Calculated properties

When a Zn atom (bonded to 5 O; to 4 O without the defect; 2.77 Å from the defect) at interstitial H (charge -1; as a hydroxyl; nearest metals In at 2.5 Å, In at 2.5 Å, In at 2.7 Å, Zn at 2.8 Å and Zn at 2.8 Å) in amorphous InGaZnO4 (cooled at 3 K/ps) is calculated with DFT-r2SCAN (remark: such values missed their lab check; a learned potential made the glass; it may ionize in a larger cell; metals trap two of the electrons, and in HSE06 such forms are almost never as stable as charge +1; includes a lasting rearrangement of the glass), the C_Q(⁶⁷Zn) is -17.9 MHz and the quadrupolar asymmetry parameter ηQ is 0.68.